Calculated properties

Cl6Hf2K [P-31m, #162] by HSE06 => density of states N(E) averaged over approximately E_F ± 0.2 eV 0.644 states/eV per atom
Co3Ga2Ni3 [Pmmm, #47], +3.6% biaxial strain in the (001) plane by optB88-vdW => density of states N(E) averaged over approximately E_F ± 0.2 eV 1.186 states/eV per atom, spin polarization around the Fermi energy -72.66 %, highest spin magnetic moment among all atomic sites 1.361 μB
Pt2Se5TeV [P3m1, #156] by r2SCAN+rVV10 => density of states N(E) averaged over approximately E_F ± 0.2 eV 0.352 states/eV per atom, spin polarization around the Fermi energy 63.72 %, shear modulus (VRH average) 18.89 GPa, Young's modulus E in the Hill approximation 49.38 GPa, elastic stiffness c11 123.2 GPa, elastic stiffness c12 75.12 GPa
F6NbZn [Fm-3m, #225] by WC (remark: doubtful: the average over energy may be far from the value at the Fermi level itself, and can even change the other way) => density of states N(E) averaged over approximately E_F ± 0.2 eV 1.839 states/eV per atom
Ag3Br6Rb [Cmmm, #65], on the lattice of RbAg3Cl6 by PBEsol => density of states N(E) averaged over approximately E_F ± 0.2 eV 0.299 states/eV per atom
As2Na2OSc2 [I4/mmm, #139], +3.6% uniaxial strain along [001] by optB88-vdW => density of states N(E) averaged over approximately E_F ± 0.2 eV 0.098 states/eV per atom
CrMn2Co [Fm-3m] by PBEsol (remark: doubtful) => density of states N(E) averaged over approximately E_F ± 0.2 eV 0.380 states/eV per atom, mean Fermi velocity ⟨v_F⟩ 3.264 10⁵ m/s, spin polarization around the Fermi energy 26.85 %, highest spin magnetic moment among all atomic sites 2.362 μB, magnetocrystalline anisotropy energy (MAE, easy axis positive) 0.000 meV atom⁻¹, magnetocrystalline anisotropy energy per unit volume (positive values favor an easy axis) 0.000 MJ/m³
RuTa [Cmcm, #63], on the lattice of TaCu by OFR2 => density of states N(E) averaged over approximately E_F ± 0.2 eV 1.034 states/eV per atom
AgCdPd2 [Fm-3m, #225] by rSCAN => density of states N(E) averaged over approximately E_F ± 0.2 eV 0.243 states/eV per atom, mean Fermi velocity ⟨v_F⟩ 8.689 10⁵ m/s
AgBi4Pd3Sr2 [P-4m2, #115] by LDA+SOC => density of states N(E) averaged over approximately E_F ± 0.2 eV 0.420 states/eV per atom
B3GaN3P [Amm2, #38] by r2SCAN => density of states N(E) averaged over approximately E_F ± 0.2 eV 0.315 states/eV per atom
As4CaLi2Zr [P4mm, #99], +1.5% biaxial strain in the (110) plane, other dimensions held by LAK => density of states N(E) averaged over approximately E_F ± 0.2 eV 0.317 states/eV per atom, strain energy per atom 3.680 meV atom⁻¹, average in-plane stress (tensile positive) 1.954 GPa
In2Mg3Pd4 [P-3m1, #164] by MVS => density of states N(E) averaged over approximately E_F ± 0.2 eV 0.337 states/eV per atom
AuV2 [C2/m, #12], +0.5% biaxial strain in the (100) plane by HISS => density of states N(E) averaged over approximately E_F ± 0.2 eV 0.508 states/eV per atom, strain energy per atom 0.560 meV atom⁻¹, average in-plane stress (tensile positive) 1.371 GPa
YC [Cmcm] by HISS => density of states N(E) averaged over approximately E_F ± 0.2 eV 0.305 states/eV per atom, mean Fermi velocity ⟨v_F⟩ 5.789 10⁵ m/s
BiO3V [R3c, #161] by WC => density of states N(E) averaged over approximately E_F ± 0.2 eV 0.651 states/eV per atom, spin polarization around the Fermi energy 100 %, highest spin magnetic moment among all atomic sites 1.745 μB
AlAuB4 [P6/mmm, #191] by HSE06 => density of states N(E) averaged over approximately E_F ± 0.2 eV 0.099 states/eV per atom
ordered Ta0.5Nb0.5Cr2Mo [P-4m2, #115] by OFR2 => density of states N(E) averaged over approximately E_F ± 0.2 eV 0.567 states/eV per atom
Nb2NiSi4Ti [Pm, #6] by HSE06 => density of states N(E) averaged over approximately E_F ± 0.2 eV 0.245 states/eV per atom
Ge2Ir [C2/m, #12] by WC => density of states N(E) averaged over approximately E_F ± 0.2 eV 0.326 states/eV per atom
MgTe2 [R-3m, #166] by LDA => density of states N(E) averaged over approximately E_F ± 0.2 eV 0.192 states/eV per atom, mean Fermi velocity ⟨v_F⟩ 3.753 10⁵ m/s
TeZr2 [Cmcm, #63], -1.5% biaxial strain in the (010) plane by HSE06 => density of states N(E) averaged over approximately E_F ± 0.2 eV 0.400 states/eV per atom, strain energy per atom 6.012 meV atom⁻¹, average in-plane stress (tensile positive) -3.037 GPa
ordered Ba0.5Sr0.5Al2Ge2 [Cmmm, #65], +3% shear strain between [100] and [001] by r2SCAN (remark: doubtful: it relaxed to a cell whose proportions differ from the given one's by over 8%) => density of states N(E) averaged over approximately E_F ± 0.2 eV 0.158 states/eV per atom, strain energy per atom 2.336 meV atom⁻¹, shear stress τ 1.096 GPa
VW3 [Immm, #71], -1.6% biaxial strain in the (010) plane by PBEsol => density of states N(E) averaged over approximately E_F ± 0.2 eV 0.404 states/eV per atom, mean Fermi velocity ⟨v_F⟩ 7.223 10⁵ m/s, strain energy per atom 12.15 meV atom⁻¹, average in-plane stress (tensile positive) -8.165 GPa